| Formula | Symmetry | Method | Elastic tensor component C46 [GPa] |
|---|---|---|---|
| Ba8PtGa2 | C2/m | r²SCAN+rVV10 | 0.6 |